CrF4K (P4/mmm, No. 123) was studied in PBE with spin-orbit coupling in second variation, where its GGA-PBE orbital moment μL of the atom with the largest local moment equals -0.042 Bohr magnetons.

AsGa2KMn (P4/nmm, No. 129) was studied in PBE with spin-orbit coupling in second variation, where its GGA-PBE orbital moment μL of the atom with the largest local moment equals 0.026 Bohr magnetons.

Co2IrPd2 (I4/mmm, No. 139) was studied in PBE with spin-orbit coupling in second variation, where its GGA-PBE orbital moment μL of the atom with the largest local moment equals 0.109 Bohr magnetons.

BiMn3Rh4 (R-3m, No. 166) was studied in PBE with spin-orbit coupling in second variation, where its GGA-PBE orbital moment μL of the atom with the largest local moment equals 0.022 Bohr magnetons.

Within PBE with spin-orbit coupling in second variation, ScMnBi2 (P-3m1) is found to have a GGA-PBE orbital moment μL of the atom with the largest local moment of 0.096 Bohr magnetons.